Q: What does r²SCAN+rVV10 give for V4SeS8I4 (space group P4/nmm)?
A: The formation energy is -0.74 eV/atom.

Task: estimate the DFT-r2SCAN result for KNi2S3 (space group R-3m).
Answer: formation energy -0.75 eV/atom

Task: estimate the r²SCAN+rVV10 result for trigonal Rb2SiF6 (space group P-3m1, no. 164).
Answer: formation energy -3.46 eV/atom
Measurements on Rb2SiF6 (Fm-3m) find a formation enthalpy of -2838 kJ/mol, or -3.268 eV/atom (single crystal, 298 K).

Task: estimate the r²SCAN+rVV10 result for tetragonal RbAu2As4 (space group I4/mmm, no. 139).
Answer: formation energy -0.14 eV/atom

Task: estimate the DFT-r2SCAN result for tetragonal LaRhSi3 (space group I4mm, no. 107).
Answer: formation energy -0.86 eV/atom

Task: estimate the DFT-r2SCAN result for orthorhombic SrPtZn2 (space group Cmcm, no. 63).
Answer: formation energy -0.62 eV/atom

Q: What does DFT-r2SCAN give for trigonal EuMg2FeH8 (space group P-3m1, no. 164)?
A: The formation energy is -0.43 eV/atom.

Task: estimate the DFT-PBE result for NbNi2B2C (space group I4/mmm).
Answer: formation energy -0.15 eV/atom